Computed values

r2SCAN run on cryolite-type sodium hexafluorochromate(III) finished: energy of formation = -3.10 eV/atom
r2SCAN run on Rh₁₅MnCo₈S₃₂ (R3̄m) finished: energy of formation = -0.62 eV/atom
r2SCAN run on Sc6GeSe5 (C2/m) finished: bulk modulus = 84 GPa
the study of adsorption in BEEF-vdW (on RPBE's structures) run on LiPd3 (Pm-3m), (111) surface finished: spread of the adsorption energy of H over BEEF-vdW's ensemble = 0.11 eV, spread of the adsorption energy of S over BEEF-vdW's ensemble = 0.20 eV, spread of the adsorption energy of H less that of S over BEEF-vdW's ensemble = 0.12 eV